Simulation summary

MoO2Cl2 on Cl-precovered Mo(321) (7.2 Cl/nm²), in-plane cell area 1.11 nm² | r2SCAN+rVV10//rev-vdW-DF2 (remark: the same calculation in rev-vdW-DF2 missed its lab check on clean surfaces; the layer rearranges into a higher form than its reference, and a lower one may exist; an adsorbed state may be short-lived; it may split as it lands) | change in adsorption energy from the clean surface (positive if weaker) 2.90 eV